DFT results

When the sodium barium tantalum oxide Na3BaTa4O12 (Im-3) is calculated with anisotropic Eliashberg theory in r2SCAN, the anisotropic Eliashberg T_c (r2SCAN) is 0.0 K.
We ran anisotropic Eliashberg theory in r2SCAN on intermetallic Er4Pt3Ga (Pmm2) and found that its anisotropic Eliashberg T_c (r2SCAN) is 0.4 K.
We ran anisotropic Eliashberg theory in r2SCAN on intermetallic MoRe (Pm-3m) and found that its anisotropic Eliashberg T_c (r2SCAN) is 18.3 K. In experiments on MoRe (phase not stated), the superconducting temperature is 7.8 K.
We ran anisotropic Eliashberg theory in r2SCAN on the rubidium sodium selenide Rb2Na2Se (R-3m) and found that its anisotropic Eliashberg T_c (r2SCAN) is 0.0 K.